{"formula": "baddeleyite-type HfO2", "case": "Ir_i defect, spin magnetic moments of 0 and 1 μB in charge states +1 and 0, respectively", "xc": "r2SCAN", "remark": "one charge is never the lowest (negative U); from an extrapolated curve; such values missed their lab check", "Franck–Condon shift dFC in charge state 0, from the geometry of charge state +1 [eV]": 1.40, "Huang–Rhys factor on the q = 0 potential energy surface, starting from the q = +1 structure": 66}
{"formula": "Pt(MeCp)Me3 adsorbed on Si(110), with one H on each top Si atom", "case": "adsorbed as the whole molecule, 0.80 per square nanometre", "xc": "rev-vdW-DF2//r²SCAN+rVV10", "remark": "not checked against measurements", "ΔE_ads (negative means binding) [eV]": -0.47}